Calculated properties

bimolecular gas-phase addition step CH4 + MoO2F2 → Mo(CH3O)(OH)F2
functional: ωB97X-D3(BJ)
Hirshfeld charge on Mo in the product: 0.91 e
Hirshfeld charge on C in the product: -0.03 e

alpha-Al2O3 (R-3c), molybdenum in an interstitial position, most stable geometry for each charge state
functional: HSE06
remark: the supercell may bias an open shell's anisotropy; not checked against measurements
lowest principal elastic dipole moment at charge +1 and E_F = E_v (positive sign: defect expands the lattice): 23.9 eV
intermediate principal value of the elastic dipole tensor (positive = expansive) for charge state +1, Fermi level at the VBM: 26.2 eV
maximum principal elastic dipole, charge +1, E_F − E_VBM = 0 (positive for expansion): 36.1 eV

a-In–Ga–Zn–O with cation ratio In:Ga:Zn = 3:1:2, Zn atom (bonded to 3 O at 1.86 to 2.18 Å), pristine, quenched model 3
functional: HSE06 on r2SCAN geometries
remark: such values missed their lab check; a learned potential made the glass
⁶⁷Zn quadrupole coupling C_Q (eQV_zz/h): -47.1 MHz

gas-phase dissociative ionization e⁻ + acac → CH3CCHC(O)CH3 + O⁺ + 2 e⁻, parent molecule: the neutral radical of the acetylacetonato ligand
functional: B2GP-PLYP-D3(BJ)//ωB97X-D3(BJ)
remark: not checked against measurements
E_th (thermochemical, 0 K): 18.97 eV